Computed values

crystal, symmetry, case, method, remark, result, measured
Ru2Al3, I4/mmm, -, WC, -, DOS near E_F (about ±0.4 eV) 0.340 states/eV per atom, -
In5N2PAs2 (11-20) surface, R3m, d_slab = 5.9 Å, r2SCAN+SOC, doubtful: it includes the strain energy of another functional's geometry, surface energy σ 0.58 J/m², -
gamma titanium aluminide, -, -, HSE12, -, DOS near E_F (about ±0.4 eV) 0.499 states/eV per atom, -
MnFe3PtPd, Pmm2, -, vdW-DF, -, total magnetic moment per atom 2.13 μ_B/atom, -
Ag3PdZn2Si4, C2, -, PET-OMAD-S (machine-learned potential), doubtful: the cell and its end members may not have kept one structure, formation energy referenced to the C2/m phases of Pd2ZnSi2 and Ag2ZnSi2 -1.178 meV atom⁻¹, -
AuAg3 (010) surface, Cmcm, d_slab = 9.9 Å, PBEsol, doubtful, DOS near E_F (about ±0.2 eV) 0.302 states/eV per atom, -
Sc2HfNiCu2Al3 (010) surface, Amm2, d_slab = 17.9 Å, HISS, doubtful: it includes the strain energy of another functional's geometry, surface energy σ 1.85 J/m², -
Mn3Sn, P63/mmc, -, LDA, -, total magnetic moment per atom 1.06 μ_B/atom, -
Ba2Pd6SiAs (11-20) surface, R-3m, d_slab = 10.0 Å, PBEsol, -, surface energy σ 0.97 J/m², -
Sc2Rh4ZnGa, P4/mmm, "neutral Rh-on-Sc antisite (site 1 of 2), 32-atom cell", r2SCAN, -, DOS near E_F (about ±0.4 eV) 0.384 states/eV per atom, -
TiMn2Pt, P4/mmm, "neutral H at an interstitial site (H(i)), 32-atom simulation cell", r2SCAN, -, DOS near E_F (about ±0.4 eV) 0.849 states/eV per atom; electron spin polarization in an energy window around E_F 4.77 %; net μ_spin per cell 2.042 μB; largest on-site spin moment 3.797 μB, -
YAu, P21/m, -, SCAN+rVV10, -, DOS near E_F (about ±0.4 eV) 0.663 states/eV per atom, -
gamma′-Fe3PtN, -, -, LDA, -, total magnetic moment per atom 1.61 μ_B/atom, saturation moment per atom = 1.55 μB
Mg7BiTe8, P-4m2, far configuration, LDA, "doubtful: the moment doesn't fit the electron count, so bands are partly filled on this k-mesh", net μ_spin per cell 1.556 μB; largest on-site spin moment 0.205 μB, -
PtHg, -, "(110) film, about 8 Å thick, with Mn for the outermost Hg", HSE06, -, total magnetic moment per atom 1.25 μ_B/atom, -
Hf6In5Sb, Cmmm, -, PBEsol, -, K_0 107 GPa, -
LiAg2SbS4, I-4, "neutral vacant Ag site (Va(Ag)) (site 2 of 2), pure-element reservoirs, 32-atom supercell", r2SCAN, -, formation enthalpy 1.46 eV, -
Cd2HgS2Te, I-4m2, "(100) surface, 6.5 Å film", sX-LDA, -, valence band maximum below the vacuum level 5.73 eV, -
Sc4HfRu, P4/mmm, "Y dopant on a Sc site (Y(Sc)) (13-fold site), sublattice concentration 1/16", GAM, doubtful: it includes the strain energy of another functional's geometry, substitutional energy 0.48 eV, -
Mg2Cd2Zn4AsTe7, P1, near configuration, r2SCAN, -, shortest As–As distance 4.074 Å, -
ZrTa2Si2, P4/mbm, "Hf dopant on a Zr site (Hf(Zr)), sublattice concentration 1/6", r2SCAN, -, lattice parameter a 6.869 Å; c-axis lattice parameter 3.485 Å; average distance from the dopant site to its 4 nearest neighbors 2.710 Å; relative variation of the volume per atom -0.266 %, -
monazite-type bismuth phosphate, -, "Si dopant on a P site (Si(P)), sublattice concentration 1/4", r2SCAN, -, net μ_spin per cell 0.998 μB; largest on-site spin moment 0.199 μB, -
Ti2TaSi6 (001) surface, C222, d_slab = 13.1 Å, HSE03, -, WF 3.86 eV, -
IrCo2, P-6m2, "(11-20) surface, 5.2 Å film", HISS, not the ground state, DOS near E_F (about ±0.2 eV) 0.169 states/eV per atom, -
K4BeAs2, R-3m, -, r2SCAN, -, calculated width of the largest electronic gap close to E_F 1.321 eV; calculated HOMO-LUMO energy gap ΔE_HL 1.321 eV, -
BaMg2Ag4Zn, R-3m, "neutral Ba self-interstitial (Ba(i)), pure-element reservoirs, 32-atom supercell", r2SCAN+SOC, doubtful: it includes the strain energy of another functional's geometry, formation enthalpy 1.74 eV, -
Zr3Fe2Rh, P4/mmm, -, SevenNet-l3i5 (machine-learned potential), -, VRH shear modulus G 11.14 GPa; polycrystalline Young's modulus (Hill) 32.65 GPa; single-crystal elastic constant C11 209.2 GPa; single-crystal elastic constant C12 131.1 GPa; single-crystal elastic constant C13 136.9 GPa; single-crystal elastic constant C33 209.0 GPa, -
Ca3Pt6PdB2, C2/m, "Al dopant on a Pt site (Al(Pt)), sublattice concentration 1/18", PET-MAD-S 1.6 (machine-learned potential), -, substitutional energy 0.33 eV, -
Mg6Ir2Rh, -, "(0001) film, approximately 8 Å thick, indexed in the unit cell of the ordered structure", PBEsol, -, DOS near E_F (about ±0.2 eV) 0.415 states/eV per atom, -
BaScCuTe3 (110) surface, P21/m, d_slab = 7.6 Å, HSE06, -, calculated lowest direct bandgap 1.791 eV, -
Fe7PtNi6, P4/mmm, -, PBEsol, -, DOS near E_F (about ±0.4 eV) 0.810 states/eV per atom; electron spin polarization in an energy window around E_F -34.54 %; largest on-site spin moment 2.650 μB, -
Pt3SSe3Te2 (010) surface, Cm, d_slab = 3.9 Å, PBEsol, -, valence band maximum below the vacuum level 4.81 eV, -